Simulation summary

YCuTeSe (Pnma, orthorhombic) by r²SCAN -> formation energy -1.25 eV per atom
NdPt₂Pb (P6₃/mmc, hexagonal) by r²SCAN -> formation energy -0.83 eV per atom
CrTiF₆ (R3̄, rhombohedral) by r²SCAN+rVV10 -> formation energy -3.41 eV per atom
Na₃Rh₄Ge₄ (I4̄3m, cubic) by r²SCAN -> formation energy -0.49 eV per atom
Mn₂Au₂SnSb (P4̄m2, tetragonal) by r²SCAN -> formation energy -0.25 eV per atom
La₁₀Ru₅Cl₄ (C2/m, monoclinic) by r²SCAN+rVV10 -> formation energy -0.99 eV per atom
BaSmIr (P4/nmm, tetragonal) by r²SCAN -> formation energy -0.50 eV per atom
PrZn (Pm3̄m, cubic) by r²SCAN -> formation energy -0.33 eV per atom
double perovskite La₂NiPtO₆ by r²SCAN+rVV10 -> formation energy -2.44 eV per atom
TaSiICl₇ (Pm, monoclinic) by r²SCAN+rVV10 -> formation energy -1.40 eV per atom
BBi₃N (P2, monoclinic) by r²SCAN -> formation energy -0.52 eV per atom
LuNi4InSi (F-43m) by r²SCAN -> formation energy 0.17 eV per atom
Ta₂Re (I4/mmm, tetragonal) by GGA-PBE -> formation energy -0.34 eV per atom
Rb₅Mn₆F₁₇ (Immm, orthorhombic) by r²SCAN+U -> formation energy -2.99 eV per atom
LaMnNi₂ (Fm3̄m, cubic) by r²SCAN -> formation energy 0.01 eV per atom
Cs₂KLuCl₆ (Fm3̄m, cubic) by GGA-PBE -> formation energy -2.19 eV per atom
K₃Ag₂O₄ (Cmcm, orthorhombic) by r²SCAN -> formation energy -0.92 eV per atom
Tl₂PbGeSe₄ (I4̄2m, tetragonal) by r²SCANh -> formation energy -0.49 eV per atom
AgZnI₃ (Cm, monoclinic) by r²SCAN+rVV10 -> formation energy -0.49 eV per atom
RbLiS (P4/nmm) by r²SCAN -> formation energy -1.39 eV per atom
Cs₂HfS₃ (Cmcm, orthorhombic) by r²SCANh -> formation energy -1.80 eV per atom
BaIr₂Sb₂ (I4/mmm, tetragonal) by r²SCAN+rVV10 -> formation energy -0.55 eV per atom
U₂HfB₄ (Immm, orthorhombic), without spin polarization by r²SCAN -> formation energy -0.52 eV per atom
Cs₂MoO₄ (P6₃mc, hexagonal) by GGA-PBE -> formation energy -2.12 eV per atom; vs measured: Cs2MoO4 (rhombic, Pnma): formation enthalpy -1514.6 kJ/mol (298 K)